α-cristobalite SiO2(101) with 4.9 single silanols per nm², reaction O-Mn(EtCp)* + H2S → O-Mn(SH)* + EtCpH (co-reactant's ligand exchange; following O-H* + Mn(EtCp)2 → O-Mn(EtCp)* + EtCpH; the grafted Mn is bonded to one O and one OH of the surface), 1.63 nm² cell; r2SCAN+rVV10 (remark: this method missed its lab check on barriers); surface reaction barrier from the adsorbed reactant, E_act 0.43 eV; transition-state energy relative to the separated reactants -0.07 eV; reverse activation barrier measured from the adsorbed final state 0.58 eV; maximum uphill energy along the full pathway through desorption, from any state to any later one 0.86 eV
Si(100)-(2×1), with one H on each dimer atom, etch step (*Si)2(*SiH)SiH + Br(g) → (*Si)2(*SiH)Si• + HBr(g) (Br• taking H), 1.18 nm² cell; RPBE//r2SCAN+rVV10 (remark: r2SCAN+rVV10 missed its lab check on barriers; a barrierless path may exist; a lower path may exist; semilocal DFT tends to lower or remove radicals' barriers; the saddle may be that of another motion); E_a from the start of the path 0.02 eV